{"formula": "Si(001)-(2×1):H surface, apart from the reacting sites", "case": "reaction SiCl2(g) → SiCl2* (addition to dangling bonds; the Si atom bridges the two sites) at the two atoms of one dimer (bare Ge and bare Ge), 2.36 nm² slab cell", "xc": "rev-vdW-DF2//r2SCAN+rVV10", "remark": "not checked against measurements; one of the step's bonds has already formed", "E_ads before reaction (negative = bound) [eV]": -1.15}
{"formula": "the aqueous equilibrium [PtCl5(H2O)]⁻ + Cl⁻ ⇌ [PtCl6]²⁻ + H2O", "xc": "ωB97M-V/C-PCM//B3LYP-D4 with no outer waters", "remark": "the same calculation in ωB97M-V/SMD missed its lab check", "log stability constant (log₁₀ K) at 25 °C": 8.3}
{"formula": "O_i in amorphous InGaZnO4 with a low mass density of 5.24 g/cm³", "case": "at a site where it rests at charge 0 as a peroxide ion, with O bonded to Ga at 1.87 Å, Zn at 2.11 Å, and O bonded to Ga at 1.91 Å, In at 2.54 Å", "xc": "HSE06 (relaxed in HSE06)", "remark": "a learned potential made the glass; not checked against measurements, and a related check on crystals missed; the RPA puts such levels lower in energy; one site in one model", "(0/2-) defect level below the bottom of the conduction band [eV]": 1.21}
{"formula": "clean (111) surface of copper", "case": "reaction Hf(NMe2)4 → C8H23HfN4* + H* (by C-H scission; Hf(NMe2)4 = tetrakis(dimethylamido)hafnium) at a full inhibitor layer of ethanol (bound by EtOH → C2H5O* + ½ H2; 4.7 per nm²), less one molecule per cell,, supercell area 1.48 nm², p_gas = 10 Pa", "xc": "transition-state theory on rev-vdW-DF2//r2SCAN+rVV10", "remark": "not checked against measurements; from a constrained structure, not a true saddle; the inhibitors move aside, over an unknown barrier; with estimated vibrations", "log10 of the first-order rate constant for reaction of the adsorbed species, in s⁻¹, at 250 °C": 2.2}